Simulation summary

- isolated neutral Fe–Xe diatomic system, lowest potential curve found, separated-atom asymptote set to zero: scalar-relativistic Hartree-Fock (remark: not checked against measurements) V(r = 0.7 Å) 674.9 eV, V(r = 0.8 Å) 424.0 eV, V(r = 0.9 Å) 271.9 eV, V(r = 1 Å) 173.1 eV, V(r = 1.1 Å) 114.1 eV, V(r = 1.2 Å) 77.19 eV